Simulation summary

- monoclinic HfO2, (N_O + N_O) complex, charge +1, spin 1/2, on the O site with 3 Hf at a mean 2.08 Å and the O site with 3 Hf at a mean 2.08 Å, about C1 symmetry, nucleus: Hf with 6 O at 2.04 to 2.26 Å and 1 N at 2.19 Å, 3.04 Å from the atom with the most spin: hybrid DFT (HSE06) (remark: the isotropic part lacks core polarization) principal ¹⁷⁷Hf hyperfine value (smallest in size) 75.0 MHz, principal ¹⁷⁷Hf hyperfine value (middle in size) 76.1 MHz, principal ¹⁷⁷Hf hyperfine value (largest in size) 94.5 MHz